When the (11-20) surface plane of ordered Ga0.5Al0.5P0.5Sb0.5 (space group R3m) (6.1 Å slab) is calculated with GGA-PBEsol, the E_vac − E_VBM is 5.0 eV.

When Al3Hf2 (space group Fdd2) is calculated with WC, the density of states within about 0.4 eV of the Fermi energy is 0.521 states/eV per atom.

We ran GGA-PBE on ordered LuTa0.5Nb0.5O4 (space group P2) (remark: doubtful) and found that its a-axis length is 5.048 Å and its average distance from Lu to its 6 nearest neighbors is 2.255 Å.

We ran PET-OMAD-S (machine-learned potential) on ordered In0.8Al0.2P (space group I-4) and found that its ΔEf is -0.3 eV per atom.